a free-standing (101) film of 6 cation layers cut from anatase (I41/amd) TiO2, 2×1 cell, bare, doped with 1 Zr for Ti per 39 Å² cell, dopants in the second cation layer; r2SCAN+rVV10 (remark: this method missed its lab check); segregation energy from the film's middle (negative if favorable): -0.052 eV per Zr